DFT results

| Compound | Case | Method | d_TS(Si-Si) for the new bond [Å] | Saddle-point distance R(Cl···Si) of the bond formed in the reaction [Å] | Saddle-point distance R(Si···Cl) of the bond broken in the reaction [Å] |
|---|---|---|---|---|---|
| bare Si(100)-p(2×2) with buckled dimers | reaction SiH2Cl2 → SiH2Cl* + Cl* (dissociative adsorption), 1.18 nm² supercell | r2SCAN+rVV10 | 2.86 | 2.34 | 2.20 |